HSE gives Re on Cd's site in zinc-blende CdTe [F-43m] (remark: a charge may not be stable) an emission width at 300 K (electron capture at charge +2) of 0.23 eV. HSE gives Si_{Te} in CdMg3Te4 [P-43m] (alloy with ordered site occupancies) an emission width at 300 K (hole capture at charge -1) of 0.39 eV. DD-RSH-CAM predicts that W_{Be} in wurtzite BeO has an emission width at 300 K (hole capture at charge +1) of 0.85 eV. HSE gives Pd_{Zr} in ZrHfO4 [P2_1] (alloy with ordered site occupancies) an emission width at 300 K (electron capture at charge -1) of 0.69 eV.